{"formula": "gaseous Ta(NtBu)(NH2)2", "case": "name: diamido(tert-butylimido)tantalum", "xc": "binary-encounter-Bethe (BEB) theory on G0W0 levels//ωB97X-D3(BJ)", "remark": "not checked against measurements", "Maxwellian-averaged ionization rate coefficient at an electron temperature of 2 eV [m³/s]": 1.4e-15, "Maxwellian-averaged ionization rate coefficient at an electron temperature of 3 eV [m³/s]": 8.6e-15, "Maxwellian-averaged ionization rate coefficient at an electron temperature of 5 eV [m³/s]": 4.5e-14, "Maxwellian-averaged ionization rate coefficient at an electron temperature of 10 eV [m³/s]": 2e-13}
{"formula": "gaseous PH2F", "case": "name: fluorophosphine", "xc": "binary-encounter-Bethe (BEB) theory on G0W0 levels//ωB97X-D3(BJ)", "remark": "not checked against measurements", "Maxwellian-averaged ionization rate coefficient at an electron temperature of 2 eV [m³/s]": 9.3e-17, "Maxwellian-averaged ionization rate coefficient at an electron temperature of 3 eV [m³/s]": 8.3e-16, "Maxwellian-averaged ionization rate coefficient at an electron temperature of 5 eV [m³/s]": 5.8e-15, "Maxwellian-averaged ionization rate coefficient at an electron temperature of 10 eV [m³/s]": 3.2e-14}
{"formula": "gaseous AuCl(NH3)", "case": "name: amminechlorogold", "xc": "binary-encounter-Bethe (BEB) theory on Hartree-Fock orbitals with an ωB97M-V threshold", "remark": "not checked against measurements", "Maxwellian-averaged ionization rate coefficient at an electron temperature of 2 eV [m³/s]": 5.7e-16, "Maxwellian-averaged ionization rate coefficient at an electron temperature of 3 eV [m³/s]": 3.9e-15}
{"formula": "gaseous SrS", "case": "name: strontium monosulfide", "xc": "binary-encounter-Bethe (BEB) theory on G0W0 levels//ωB97X-D3(BJ)", "remark": "not checked against measurements", "Maxwellian-averaged ionization rate coefficient at an electron temperature of 2 eV [m³/s]": 6.8e-15, "Maxwellian-averaged ionization rate coefficient at an electron temperature of 3 eV [m³/s]": 2.5e-14, "Maxwellian-averaged ionization rate coefficient at an electron temperature of 5 eV [m³/s]": 8e-14, "Maxwellian-averaged ionization rate coefficient at an electron temperature of 10 eV [m³/s]": 2.2e-13}
{"formula": "gaseous MgI2", "case": "name: magnesium diiodide", "xc": "binary-encounter-Bethe (BEB) theory on G0W0 levels//ωB97X-D3(BJ)", "remark": "not checked against measurements", "Maxwellian-averaged ionization rate coefficient at an electron temperature of 2 eV [m³/s]": 8.1e-16, "Maxwellian-averaged ionization rate coefficient at an electron temperature of 3 eV [m³/s]": 5.9e-15, "Maxwellian-averaged ionization rate coefficient at an electron temperature of 5 eV [m³/s]": 3.2e-14, "Maxwellian-averaged ionization rate coefficient at an electron temperature of 10 eV [m³/s]": 1.3e-13}
{"formula": "gaseous MgH2", "case": "name: magnesium dihydride", "xc": "binary-encounter-Bethe (BEB) theory on G0W0 levels//ωB97X-D3(BJ)", "remark": "not checked against measurements", "Maxwellian-averaged ionization rate coefficient at an electron temperature of 2 eV [m³/s]": 2.8e-16, "Maxwellian-averaged ionization rate coefficient at an electron temperature of 3 eV [m³/s]": 2e-15, "Maxwellian-averaged ionization rate coefficient at an electron temperature of 5 eV [m³/s]": 1.1e-14, "Maxwellian-averaged ionization rate coefficient at an electron temperature of 10 eV [m³/s]": 4.4e-14}
{"formula": "gaseous CoCl2(SMe2)", "case": "name: dichloro(dimethyl sulfide)cobalt", "xc": "binary-encounter-Bethe (BEB) theory on G0W0 levels//ωB97X-D3(BJ)", "remark": "not checked against measurements", "Maxwellian-averaged ionization rate coefficient at an electron temperature of 2 eV [m³/s]": 4.3e-16, "Maxwellian-averaged ionization rate coefficient at an electron temperature of 3 eV [m³/s]": 3.7e-15, "Maxwellian-averaged ionization rate coefficient at an electron temperature of 5 eV [m³/s]": 2.5e-14, "Maxwellian-averaged ionization rate coefficient at an electron temperature of 10 eV [m³/s]": 1.3e-13}
{"formula": "gaseous WF5(NHtBu)", "case": "name: (tert-butylamido)pentafluorotungsten", "xc": "binary-encounter-Bethe (BEB) theory on G0W0 levels//ωB97X-D3(BJ)", "remark": "not checked against measurements", "Maxwellian-averaged ionization rate coefficient at an electron temperature of 2 eV [m³/s]": 1.7e-16, "Maxwellian-averaged ionization rate coefficient at an electron temperature of 3 eV [m³/s]": 2e-15, "Maxwellian-averaged ionization rate coefficient at an electron temperature of 5 eV [m³/s]": 1.8e-14, "Maxwellian-averaged ionization rate coefficient at an electron temperature of 10 eV [m³/s]": 1.2e-13}
{"formula": "gaseous Mg(NH2)(NHtBu)", "case": "name: amido(tert-butylamido)magnesium", "xc": "binary-encounter-Bethe (BEB) theory on Hartree-Fock orbitals with an ωB97M-V threshold", "remark": "not checked against measurements", "Maxwellian-averaged ionization rate coefficient at an electron temperature of 2 eV [m³/s]": 7.3e-16, "Maxwellian-averaged ionization rate coefficient at an electron temperature of 3 eV [m³/s]": 4.7e-15, "Maxwellian-averaged ionization rate coefficient at an electron temperature of 5 eV [m³/s]": 2.7e-14, "Maxwellian-averaged ionization rate coefficient at an electron temperature of 10 eV [m³/s]": 1.3e-13}
{"formula": "gaseous WI2", "case": "name: tungsten diiodide", "xc": "binary-encounter-Bethe (BEB) theory on G0W0 levels//ωB97X-D3(BJ)", "remark": "not checked against measurements", "Maxwellian-averaged ionization rate coefficient at an electron temperature of 2 eV [m³/s]": 1.2e-15, "Maxwellian-averaged ionization rate coefficient at an electron temperature of 3 eV [m³/s]": 8e-15, "Maxwellian-averaged ionization rate coefficient at an electron temperature of 5 eV [m³/s]": 4.1e-14, "Maxwellian-averaged ionization rate coefficient at an electron temperature of 10 eV [m³/s]": 1.7e-13}
{"formula": "gaseous Sc(vinyl)3", "case": "name: trivinylscandium", "xc": "binary-encounter-Bethe (BEB) theory on G0W0 levels//ωB97X-D3(BJ)", "remark": "not checked against measurements", "Maxwellian-averaged ionization rate coefficient at an electron temperature of 2 eV [m³/s]": 8.3e-16, "Maxwellian-averaged ionization rate coefficient at an electron temperature of 3 eV [m³/s]": 5.9e-15, "Maxwellian-averaged ionization rate coefficient at an electron temperature of 5 eV [m³/s]": 3.3e-14, "Maxwellian-averaged ionization rate coefficient at an electron temperature of 10 eV [m³/s]": 1.6e-13}
{"formula": "gaseous V(SMe)4", "case": "name: tetrakis(methanethiolato)vanadium", "xc": "binary-encounter-Bethe (BEB) theory on Hartree-Fock orbitals with an ωB97M-V threshold", "remark": "not checked against measurements; its ionization threshold is unsure", "Maxwellian-averaged ionization rate coefficient at an electron temperature of 2 eV [m³/s]": 1e-15, "Maxwellian-averaged ionization rate coefficient at an electron temperature of 3 eV [m³/s]": 7.5e-15, "Maxwellian-averaged ionization rate coefficient at an electron temperature of 5 eV [m³/s]": 4.5e-14, "Maxwellian-averaged ionization rate coefficient at an electron temperature of 10 eV [m³/s]": 2.2e-13}